Simulation summary

BaCdGeSe4 (Ama2) by HSE06 => calculated VBM–CBM gap 2.50 eV; vs measured: BaCdGeSe4 (orthorhombic): band gap 1.77 eV
NiAuSn2 (No. 164) by r2SCAN => shear modulus μ 40 GPa, elastic modulus 108 GPa
CsCl-type MnHg (Pm-3m) by revTPSS => ρ 12.40 g cm⁻³, D(E_F) 0.52 per eV per atom
AlVO4 (No. 152), temperature: 300 by r2SCAN => LTC in the direction of easiest heat flow at 300 K from the phonon Boltzmann equation at the r2SCAN level 2.65 W/(m K), isotropic average of the lattice thermal conductivity tensor at 300 K without isotopic disorder (phonon Boltzmann equation, r2SCAN meta-GGA) 1.99 W/(m K), 4ph scattering rate Γ_4ph normalised by the total rate for heat-carrying modes at 300 K (BTE with r2SCAN force constants) 40.4 %, phonon mean free path at 50% cumulative lattice thermal conductivity at 300 K (BTE, r2SCAN) 3.1 nm, κ_L along a at 300 K (BTE, r2SCAN) 1.65 W/(m K), κ_L along b at 300 K (r2SCAN, phonon BTE) 1.65 W/(m K)